## Sr2ZnO2Cl2 (C2/m)
r2SCAN+D3(BJ)-ATM results
formation energy from the elements: -2.60 eV/atom

## SrAgZn2Si2 (P-3m1)
PBEsol results
remark: without LO-TO splitting
highest optical phonon frequency at Γ: 283 1/cm